Calculated properties

r2SCAN with HSE06's shift run on germanium-arsenic-sulfur glass (20 at.% Ge, 8 at.% As and 72 at.% S) (remark: a learned potential made the glass; this method failed a lab check: Tauc gap, between like materials) finished: calculated Tauc bandgap E_g = 2.60 eV
r2SCAN with HSE06's shift run on Al-Zn-Sn-O glass (cation ratio Al:Zn:Sn = 38:34:28) (remark: a learned potential made the glass) finished: calculated Tauc bandgap E_g = 3.08 eV, n at 633 nm = 1.899
r2SCAN with HSE06's shift run on Si-Ba-O glass (cation ratio Si:Ba = 61:39) (remark: a learned potential made the glass) finished: calculated Tauc bandgap E_g = 6.11 eV, n at 633 nm = 1.637
r2SCAN with HSE06's shift run on Si-Al-Y-O glass (cation ratio Si:Al:Y = 53:35:12) (remark: a learned potential made the glass) finished: calculated Tauc bandgap E_g = 6.49 eV, n at 633 nm = 1.602
r2SCAN with HSE06's shift run on amorphous Sn38Zn25Hf19In18 oxide (remark: a learned potential made the glass) finished: calculated Tauc bandgap E_g = 2.83 eV, n at 633 nm = 2.056
r2SCAN with HSE06's shift run on arsenic-selenium-sulfur glass (37 at.% As, 24 at.% Se and 39 at.% S) (remark: a learned potential made the glass; this method failed a lab check: Tauc gap, between like materials) finished: calculated Tauc bandgap E_g = 1.86 eV
r2SCAN with HSE06's shift run on amorphous Si46Al33B21 oxynitride with 45% N (remark: a learned potential made the glass) finished: calculated Tauc bandgap E_g = 5.20 eV, n at 633 nm = 1.766
r2SCAN with HSE06's shift run on La-Al-Hf-O glass (cation ratio La:Al:Hf = 47:28:25) (remark: a learned potential made the glass) finished: calculated Tauc bandgap E_g = 5.52 eV, n at 633 nm = 1.967